| crystal | space group | system | theory | nearest-neighbor distance averaged over all atoms [Å] | slab thickness d between the centres of the outermost atoms [Å] | minimum nearest-neighbour distance [Å] |
|---|---|---|---|---|---|---|
| AgCuAl3 | P3m1 | (11-20) surface, 6.3 Å film | PBEsol | 2.537 | 4.649 | 2.466 |